DFT results

monoclinic CsHP2MoO9 in P21/c by r²SCAN+rVV10 => computed Eg 3.56 eV